Computed values

- trigonal VNb₃Ta₂N₆ [P3m1, trigonal], P3m1 site ordering, fraction of unlike pairs = 0%: r2SCAN+rVV10 (remark: doubtful: it includes the strain energy of another functional's geometry) energy per atom referenced to the P3m1-ordered phase with 10% unlike pairs 1.299 meV/atom